DFT results

monoclinic HfO2 (-111) surface after fluorination (18.3 × 10¹⁴ F atoms/cm²), surface Hf atom (bonded to 3 O and 3 F, and to Cl of the adsorbate; 2.2 Å below the adsorbate-free surface's top heavy atom) beside intact adsorbed SiMe3Cl, adsorbate coverage of 0.76 per nm² / HSE06 ΔSCF on r2SCAN+rVV10 geometries (remark: its lab check passed, but had no case like this; the surface is metastable, as it has a lower form; a bond of the surface opens; less sure for a transition metal in a compound) / core-level Hf 4f7/2 binding-energy shift (relative to the substrate's own line): 0.89 eV